Calculated properties

Q: What does rev-vdW-DF2 give for O₂* on Rh(211) (remark: some starts fell apart, so it may be short-lived)?
A: The shortest interfacial O–Rh bond, adsorbate O to surface Rh is 1.93 Å and the d_O–O of the adsorbed species is 1.38 Å.